Simulation summary

| crystal | symmetry | theory | volume [Å³/atom] |
|---|---|---|---|
| cubic Y4P3Bi | Pm-3m, #221 | MACE-MPA-0 (machine-learned potential) | 25.1 |
| monoclinic FePSe4 | C2/m, #12 | rev-vdW-DF2 | 20.0 |